Calculated properties

A neutral H vacancy in TbC3O6H3 (R3m) (26-atom cell, from the pure elements) was studied in HSE06 (remark: doubtful: it includes the strain energy of another functional's geometry), where its E_form equals 2.05 eV.
A neutral Hf-site vacancy in HfPt6Ga (#123) (32-site supercell, all Δμ = 0 relative to the elemental phases) was studied in PBEsol, where its E_form equals 5.50 eV.
A neutral Ag-site vacancy in Ba2MgAg2 (#127) (30-site supercell, all Δμ = 0 relative to the elemental phases) was studied in PBEsol, where its E_form equals 0.43 eV.
A neutral Mo-site vacancy (site 1 of 6) in ZrTaMo14 (#65) (32-site supercell, all Δμ = 0 relative to the elemental phases) was studied in r²SCAN, where its E_form equals 3.91 eV.
A neutral Zr-site vacancy in Zr2AgS4 (#141) (28-site supercell, all Δμ = 0 relative to the elemental phases) was studied in PBEsol, where its E_form equals 3.93 eV.
The neutral Mg self-interstitial in MgIn7 (#225) (Mg-rich limit, 32-atom supercell) was studied in LDA (remark: doubtful: it includes the strain energy of another functional's geometry), where its E_form equals 0.31 eV.
Within mBEEF, a neutral Sb-site vacancy (next to 3 Ga and 1 In) in In2GaPSb2 (#156) (24-site supercell, all Δμ = 0 relative to the elemental phases) (remark: doubtful: it includes the strain energy of another functional's geometry) is found to have an E_form of 2.93 eV.
Within MACE-MPA-0 (machine-learned potential), a neutral Se-site vacancy in Cu3NbSe3Te (#160) (32-site supercell, all Δμ = 0 relative to the elemental phases) is found to have an E_form of 3.26 eV.
A neutral Pd-site vacancy (next to 8 Pd and 4 Sc) in MgScPd6 (#123) (32-site supercell, all Δμ = 0 relative to the elemental phases) was studied in AM05 (remark: doubtful: it includes the strain energy of another functional's geometry), where its E_form equals 1.85 eV.
Within PBEsol, neutral antisite Y on the Mn sublattice in YMnSi (#62) (24-site supercell, all Δμ = 0 relative to the elemental phases) is found to have an E_form of 1.02 eV.
Within MS1, neutral antisite Nb on the Se sublattice in Nb4InTe4Se4 (#216) (52-site supercell, all Δμ = 0 relative to the elemental phases) (remark: doubtful: it includes the strain energy of another functional's geometry) is found to have an E_form of 3.68 eV.
Within r²SCAN, neutral antisite In on the Pd sublattice in Pd2ZnIn (#123) (32-site supercell, all Δμ = 0 relative to the elemental phases) is found to have an E_form of 1.58 eV.
Within r²SCAN, a neutral Ga-site vacancy in Mg2AuGaSe4 (#121) (32-site supercell, all Δμ = 0 relative to the elemental phases) is found to have an E_form of 3.90 eV.
Within r2SCAN+rVV10, neutral antisite Pd on the Al sublattice in PdNi3Ga3Al (#146) (32-site supercell, all Δμ = 0 relative to the elemental phases) is found to have an E_form of 1.71 eV.
Within PBEsol, a neutral As vacancy (site 2 of 4) in Ga5Al2As4Sb3 (P1) (42-atom cell, from the pure elements) (remark: doubtful) is found to have an E_form of 2.88 eV.
Within LAK, the neutral Se self-interstitial in Pb3SnSSe3 (#38) (32-site supercell, all Δμ = 0 relative to the elemental phases) (remark: doubtful: it includes the strain energy of another functional's geometry) is found to have an E_form of 2.13 eV.